DFT results

monoclinic ZrO2 (P2_1/c), aluminum incorporated on the zirconium sublattice (Al(Zr)), charge 0, spin 1/2, about C1 symmetry, nucleus: Zr with 7 O at 2.05 to 2.32 Å, 2.32 Å from the atom with the most spin by HSE (remark: a lower, rearranged state exists) => e²qQ/h (⁹¹Zr) -38.7 MHz, quadrupole asymmetry parameter 0.46, spin-up minus spin-down electron count in the atom's Voronoi cell -0.011 electrons, atomic s spin population ρs (PAW sphere) -0.002 electrons, p-orbital spin population in the atom's PAW sphere -0.001 electrons, d-orbital spin population in the atom's PAW sphere -0.008 electrons
monoclinic HfZrO4 (Pc), native oxygen interstitial (O(i)), polar orthorhombic phase, Hf and Zr in alternate (001) planes, charge +1, spin 1/2, about C1 symmetry, nucleus: Zr with 7 O at 2.03 to 2.28 Å, 4.57 Å from the atom with the most spin by HSE (remark: this charge is never the stable one) => e²qQ/h (⁹¹Zr) 17.8 MHz, quadrupole asymmetry parameter 0.62, spin-up minus spin-down electron count in the atom's Voronoi cell 0.002 electrons, atomic s spin population ρs (PAW sphere) 0.001 electrons, d-orbital spin population in the atom's PAW sphere 0.001 electrons